## HgZn2Te3 in C2221
PBEsol+D3(BJ) results
remark: doubtful: it includes the strain energy of another functional's geometry
E$_f$: -0.21 eV/atom